Simulation summary

Crystal; Space group; Case; Method; Remark; Result
H interstitial in an amorphous In-Ti mixed oxide (In:Ti = 5:1 by moles of metal); -; sample #6, 155 atoms; DFT-HSE06; "a learned potential made the glass; the activation energy is too high, to judge by measurements on In-Ga-Zn oxides"; long-range migration barrier from the deepest site (charge +1) 1.41 eV
reaction Mo((CH3)3CNH)((CH3)3CN)N* → Mo((CH3)3CN)N* + (CH3)3CNH* on Mo/N-terminated β-Mo2N(001); -; -; optB88-vdW//rev-vdW-DF2; the same calculation in rev-vdW-DF2 missed its lab check; activation barrier from the adsorbed reactant 1.02 eV
a-In–Ga–Zn–O with cation ratio In:Ga:Zn = 4:1:1; -; "O atom (neighbours Ga at 1.90 Å (which has 4 O), In at 2.23 Å (5 O), In at 2.26 Å (6 O), In at 2.28 Å (6 O); 3.59 Å from the defect) at an O vacancy with one H 4.2 Å away (charge -1; as H on metal; the missing O was bonded to 1 In and 2 Ga; the metals nearest to the vacant site are Zn at 1.7 Å, In at 1.8 Å, In at 2.3 Å, In at 2.4 Å and Ga at 3.5 Å)"; r2SCAN ΔSCF; "not checked against measurements; a learned potential made the glass; metals trap two of the electrons, and in HSE06 such forms are almost never as stable as charge +1; without the cell's charged background, about 0.2 eV higher per unit of positive charge"; core-level O 1s binding-energy shift (relative to its element's mean in the defect-free film) -0.25 eV
non-crystalline In-Ga oxide of metal composition In:Ga = 2:1; -; "Ga atom (bonded to 6 O; 2.79 Å from the defect) at interstitial H (charge +1; as a hydroxyl; nearest metals In at 2.5 Å, In at 2.6 Å, In at 2.8 Å, Ga at 2.8 Å and In at 3.1 Å)"; DFT-r2SCAN; "not checked against measurements; a learned potential made the glass; without the cell's charged background, about 0.2 eV higher per unit of positive charge; with the core hole its sign may differ"; "initial-state Ga 1s binding-energy shift (relative to its element's mean in the defect-free film) -0.55 eV; initial-state Ga 1s binding-energy shift (relative to the same atom without the defect) 0.15 eV"
wurtzite GaN; P63mc; Ca on Ga's site next to S on N's site, charge +1, spin 1/2, about Cs symmetry, nucleus: Ga with 4 N at 1.90 to 2.02 Å, 2.02 Å from the atom with the most spin; PBEsol on HSE06 geometries; -; "quadrupole coupling eQVzz/h of ⁶⁹Ga 24.4 MHz; net spin on the atom (in its Voronoi cell) -0.001 electrons"
amorphous Ga-Zn oxide (Ga:Zn = 1:1); -; "Zn atom (bonded to 4 O; 3.97 Å from the defect) at an O vacancy (charge 0; the missing O was bonded to 1 Ga and 2 Zn; nearest metals Ga at 1.5 Å, Zn at 1.6 Å, Zn at 1.7 Å, Zn at 3.5 Å and Zn at 3.6 Å)"; LAK on r2SCAN geometries; "such values missed their lab check; a learned potential made the glass"; quadrupole coupling C_Q of ⁶⁷Zn -16.6 MHz
wurtzite GaN with 4.17% Li and 8.33% Si on the cation sublattice; -; zero pressure, single Ga42Si4Li2N48 SQS realization, uniform (no nucleation or domain walls) switching through the layered hexagonal structure; r2SCAN+rVV10; -; "volume per cation site (at the transition state) 21.70 Å³; c/a ratio (at the transition state) 1.412; calculated band gap (at the transition state) 1.83 eV"
amorphous Si3N4 with 4.3 NH2 and 4.3 NH per nm²; -; band of the scissor of NH2 bonded to Si (2 modes per cell) at the reacting site after the step N-H* + Hf(NMe2)4 → N-Hf(NMe2)3* + HNMe2, 1.2 nm² cell; rev-vdW-DF2; "such values missed their lab check in r2SCAN+rVV10; one small patch, and a learned potential made the glass; the product may have lower forms"; harmonic wavenumber (intensity-weighted mean) 1490 cm-1